| Crystal | Symmetry | Functional | Result |
|---|---|---|---|
| double perovskite Sr2LuNbO6 | - | r²SCAN shifted to the HSE06 gap | direct optical absorption onset E_onset at 1 μm⁻¹ 4.98 eV; computed absorption onset relative to the band gap 0.11 eV; direct optical absorption onset E_onset at 10 μm⁻¹ 5.11 eV; direct contribution to the absorption coefficient at 589 nm 0.00 per μm; theoretical maximum power conversion efficiency of a 0.5 μm thick solar cell from direct absorption 0.0 % |
| K2GeSeS2 | P-1 | r²SCAN+rVV10 shifted to the HSE06 gap | index of refraction at 589 nm along a principal axis tilted 12° from a 1.98; RI at 589 nm (32° from the c axis) 2.10; refractive index n at 32° from [010] (λ = 589 nm) 2.16 |